DFT results

At the hybrid DFT (HSE06) level, Cs2BiSbTe4 (Pm) (2 + 2 superlattice) shows a direction-averaged hole mass mh (harmonic mean) of 1.212 m0.